DFT results

Formula	Symmetry	Case	Theory	Result
orthorhombic Cs1 F6 K1 Na1 Sc1	Pmmm	-	DFT (PBE)	average distance from Cs to its 12 nearest neighbors 3.178 Å
rhombohedral Co1 Ni1 (11$\bar{2}$0)	R$\bar{3}$m	6.1 Å thick film	r2SCAN+rVV10	net spin moment 1.35 Bohr magnetons per atom